compound & method & energy relative to the starting structure [eV] \\
\hline
Si: the Si(001) surface with 1 Si and 4 H added, structure 1b87ad & PBEsol & -0.81 \\